Simulation summary

wurtzite-stannite Cu2MnSiSe4, Ga on the Si site (Ga_Si), 1 out of 4; r2SCAN+rVV10; net spin magnetization integrated over the cell: 19 μB; max. atomic spin moment ms: 4.361 μB
Sc2V3O8 (C2/m, No. 12), Cl on the O site (Cl_O) (next to 1 Sc and 2 V), 1 out of 16; HSE06; net spin magnetization integrated over the cell: 11 μB; max. atomic spin moment ms: 1.628 μB
SrCaSb (I4/mmm, No. 139), Si on the Sb site (Si_Sb), 1 out of 10; r2SCAN; net spin magnetization integrated over the cell: 1 μB; max. atomic spin moment ms: 0.027 μB
Ba4PtO6 (R-3c, No. 167), neutral Ba self-interstitial (Ba_i), 44-atom supercell; SCAN+rVV10; net spin magnetization integrated over the cell: 2 μB; max. atomic spin moment ms: 0.523 μB